InSiTe$_{3}$ (P$\bar{3}$1m, trigonal), point defect Ru$_{\mathrm{In}}$, 1 out of 6 by LDA (remark: doubtful) → cell spin magnetic moment 0.371 μB, largest local magnetic moment (spin contribution) 0.119 μB
Hf$_{2}$TiInC (P4/mmm, tetragonal), neutral point defect v$_{\mathrm{C}}$, 30-atom host supercell by HSE06 → electronic density of states near the Fermi level (within about 0.4 eV) 0.522 states/eV per atom
2H-vanadium(IV) sulfide (P6$_{3}$/mmc, hexagonal), isolated sheet, N = 4 layers by LDA → total magnetic moment per atom 0.0 μB/atom
SrSn2Ge2, (11-20) film, about 10 Å thick (on the ordered crystal's own axes), with Pb for the outermost Sn by LDA → work function Φ 4.0 eV